the first transition state in the aqueous cleavage of the Si-Si bond of SiH2(OH)-Si(SiH3)2GeH3 (a cluster model of SiGe) by HF, 3 further explicit waters, etchant at 1 mol/L, associative path; at this point: Si-F forms and 2 H transfers by ωB97M-V/SMD//B3LYP-D4 -> Si-Si WBO (bond to leaving group) 0.91, central Si atomic charge (IAO) 0.94 e, IAO partial charge of the leaving silicon atom -0.19 e, WBI of the forming Si–F bond 0.31
intermediate in the aqueous oxidation of the Si-Si bond of Si(SiH3)2(OH)-SiH3 (a cluster model of silicon) by H2O2 with HCl, 3 further explicit waters, etchant at 1 mol/L, its parts already together, multistep oxidation; at this point: adduct by ωB97M-V/SMD//B3LYP-D4 -> Si-Si WBO (bond to leaving group) 0.83, central Si atomic charge (IAO) 0.65 e, IAO partial charge of the leaving silicon atom 0.28 e
first intermediate in the aqueous cleavage of the Si-Si bond of SiH(OH)-SiH2 in the ring SiH(OH)(SiH2)4 (a cluster model of amorphous silicon) by F⁻, 3 further explicit waters, etchant at 1 mol/L, associative path; at this point: adduct by ωB97M-V/SMD//B3LYP-D4 -> Si-Si WBO (bond to leaving group) 0.94, central Si atomic charge (IAO) 0.77 e, IAO partial charge of the leaving silicon atom 0.18 e, Wiberg bond index of the newly formed Si–F bond 0.31
intermediate in the aqueous oxidation of the Si-Si bond of Si(OH)-Si under the dimer of a nine-atom cage cut from Si(100) and capped with H (a cluster model of silicon) by H2O2, 3 further explicit waters, etchant at 1 mol/L, multistep oxidation; at this point: adduct by ωB97M-V/SMD//B3LYP-D4 -> Si-Si WBO (bond to leaving group) 0.89, central Si atomic charge (IAO) 0.73 e, IAO partial charge of the leaving silicon atom 0.16 e